Simulation summary

Crystal, Space group, Method, Result
monoclinic TaTeS, P2₁/m, DFT-r2SCAN, surface energy γ of the lowest-energy face in its most stable termination 0.05 J/m^2; work function of the most stable termination of the lowest-energy surface 5.32 eV
Ni2BiTe, P-6m2, r2SCAN+rVV10, surface energy γ of the lowest-energy face in its most stable termination 0.28 J/m^2; work function of the most stable termination of the lowest-energy surface 4.87 eV
LuRh3B2, P6/mmm, DFT-r2SCAN, surface energy γ of the lowest-energy face in its most stable termination 1.92 J/m^2
Ca4RhZn, F-43m, DFT-r2SCAN, surface energy γ of the lowest-energy face in its most stable termination 0.51 J/m^2; work function of the most stable termination of the lowest-energy surface 2.74 eV
hexagonal ordered ZrSb₀.₅P₀.₅, P6₃/mmc, DFT-r2SCAN, surface energy γ of the lowest-energy face in its most stable termination 1.24 J/m^2; work function of the most stable termination of the lowest-energy surface 4.20 eV
triclinic Zr₇N₈, P1̄, DFT-PBEsol, surface energy γ of the lowest-energy face in its most stable termination 1.44 J/m^2; work function of the most stable termination of the lowest-energy surface 2.57 eV
ε-Fe₅Al₈, -, DFT-r2SCAN, surface energy γ of the lowest-energy face in its most stable termination 1.48 J/m^2
cubic antiperovskite La₃AlN, -, DFT-PBEsol, surface energy γ of the lowest-energy face in its most stable termination 0.81 J/m^2; work function of the most stable termination of the lowest-energy surface 2.74 eV